DFT results

formula & symmetry & system & theory & remark & result \\
\hline
CuGa7Te9 & P1 & far pair & HSE06 & doubtful: it includes the strain energy of another functional's geometry & pair association energy (negative favors association) -3.517 eV \\
Ni8PtCa3 & R-3m & barium at the calcium position (20-fold site), 1 in 9 & r²SCAN & - & electronic density of states near the Fermi level (within about 0.4 eV) 0.831 states/eV per atom; electron spin polarization in an energy window around EF -50.21 %; net spin magnetization integrated over the cell 9.057 μB; largest local spin magnetic moment μ_spin 0.504 μB \\
MoSi2-type AlCr2 & - & - & HSE06 & - & electronic density of states near the Fermi level (within about 0.4 eV) 0.469 states/eV per atom \\
Zn5Pd & Cmmm & (0 1 0) surface, 5.8 Å film & AM05 & doubtful & electronic density of states near the Fermi level (within about 0.2 eV) 0.383 states/eV per atom \\